Q: What does r²SCAN+rVV10 give for the (11-20) face of AgCrTe2 in R-3m, rhombohedral (t_film = 3.9 Å) (remark: doubtful)?
A: The density of electronic states g(E) within roughly 0.2 eV on either side of the Fermi level is 0.327 states/eV per atom.

Q: What does DFT-PBEsol give for the (10-10) surface of ScZn2 in P63/mmc (13.5 Å film)?
A: The density of electronic states g(E) within roughly 0.2 eV on either side of the Fermi level is 0.921 states/eV per atom.

Task: estimate the optB88-vdW result for the (0001) face of PdAu12In6 in R-3, rhombohedral (t_film = 8.0 Å) (remark: doubtful).
Answer: density of electronic states g(E) within roughly 0.2 eV on either side of the Fermi level 0.278 states/eV per atom

Q: What does vdW-DF2 give for the (10-10) surface of Sc3RuCo2Sn3 in P-62m (12.8 Å film)?
A: The density of electronic states g(E) within roughly 0.2 eV on either side of the Fermi level is 0.685 states/eV per atom, the spin polarization around the Fermi energy is 0.05 % and the maximum site-projected spin moment is 0.298 μB.

Task: estimate the TASK result for the (010) surface of MoCr in Cmmm (8.5 Å film).
Answer: density of electronic states g(E) within roughly 0.2 eV on either side of the Fermi level 0.884 states/eV per atom

Q: What does HSE12s give for the (11-20) face of WTiSi2C4 in P3m1, trigonal (t_film = 7.9 Å)?
A: The density of electronic states g(E) within roughly 0.2 eV on either side of the Fermi level is 0.227 states/eV per atom.

Task: estimate the DFT-PBEsol result for the (100) face of Pd2SeS3 in P21, monoclinic (t_film = 11.5 Å).
Answer: density of electronic states g(E) within roughly 0.2 eV on either side of the Fermi level 0.303 states/eV per atom

Q: What does WC give for PtNiSb4 in P2/m?
A: The density of electronic states g(E) within roughly 0.2 eV on either side of the Fermi level is 0.371 states/eV per atom.

Task: estimate the DFT-PBEsol result for the (001) face of V4CuTe8 in F-43m, cubic (t_film = 10.7 Å).
Answer: density of electronic states g(E) within roughly 0.2 eV on either side of the Fermi level 0.605 states/eV per atom, spin polarization around the Fermi energy 37.69 % and maximum site-projected spin moment 1.581 μB

Task: estimate the DFT-r2SCAN result for the (11-20) face of LaHfGe3 in P63/mmc, hexagonal (t_film = 6.4 Å).
Answer: density of electronic states g(E) within roughly 0.2 eV on either side of the Fermi level 0.552 states/eV per atom

Task: estimate the DFT-r2SCAN result for the (010) face of Sc2VC2 in C2/c, monoclinic (t_film = 9.7 Å).
Answer: density of electronic states g(E) within roughly 0.2 eV on either side of the Fermi level 0.731 states/eV per atom

Q: What does DFT-r2SCAN give for Sr2Ag6In in P-3m1, trigonal (remark: doubtful)?
A: The density of electronic states g(E) within roughly 0.2 eV on either side of the Fermi level is 0.459 states/eV per atom.

Task: estimate the HSE06+D3(BJ) result for a two-dimensional structure of TaPtSe3Te in Cm, monoclinic (N = 2 layers).
Answer: density of electronic states g(E) within roughly 0.2 eV on either side of the Fermi level 0.463 states/eV per atom

Task: estimate the HISS result for a slab cut parallel to the (100) plane of CaInN (approximately 11 Å thick, indexed in the ordered unit cell, with Hg on the outermost In sites).
Answer: density of electronic states g(E) within roughly 0.2 eV on either side of the Fermi level 0.237 states/eV per atom

Task: estimate the vdW-DF-cx result for LaPdGeP in P4/nmm, tetragonal.
Answer: density of electronic states g(E) within roughly 0.2 eV on either side of the Fermi level 0.511 states/eV per atom

Q: What does DFT-r2SCAN give for the (10-11) surface of Mo2Al in P-3m1 (4.4 Å film)?
A: The density of electronic states g(E) within roughly 0.2 eV on either side of the Fermi level is 0.853 states/eV per atom.

Q: What does DFT-PBEsol give for the (110) face of rock salt gallium(II) telluride in Fm-3m, cubic (t_film = 8.2 Å)?
A: The density of electronic states g(E) within roughly 0.2 eV on either side of the Fermi level is 0.399 states/eV per atom.

Q: What does DFT-PBEsol give for the (010) face of Mn2Fe3Pd in C2/m, monoclinic (t_film = 7.0 Å) (remark: doubtful)?
A: The density of electronic states g(E) within roughly 0.2 eV on either side of the Fermi level is 1.353 states/eV per atom, the spin polarization around the Fermi energy is -13.85 % and the maximum site-projected spin moment is 3.367 μB.

Q: What does rev-vdW-DF2 give for magnesium silicide in P-62m, hexagonal?
A: The density of electronic states g(E) within roughly 0.2 eV on either side of the Fermi level is 0.238 states/eV per atom.

Q: What does TM give for MnP-type vanadium monosulfide?
A: The density of electronic states g(E) within roughly 0.2 eV on either side of the Fermi level is 0.895 states/eV per atom.

Task: estimate the r²SCAN+D3(BJ) result for the (010) face of Sc6PAs5 in C2/m, monoclinic (t_film = 17.1 Å).
Answer: density of electronic states g(E) within roughly 0.2 eV on either side of the Fermi level 0.164 states/eV per atom

Q: What does vdW-DF2 give for Pd5Se in C2/m, monoclinic?
A: The density of electronic states g(E) within roughly 0.2 eV on either side of the Fermi level is 0.766 states/eV per atom.

Q: What does WC give for FeRh2Al3 in P4/mmm, tetragonal?
A: The density of electronic states g(E) within roughly 0.2 eV on either side of the Fermi level is 0.567 states/eV per atom.

Q: What does DFT-PBEsol give for WNi3Zn2 in P4/mmm, tetragonal?
A: The density of electronic states g(E) within roughly 0.2 eV on either side of the Fermi level is 0.558 states/eV per atom.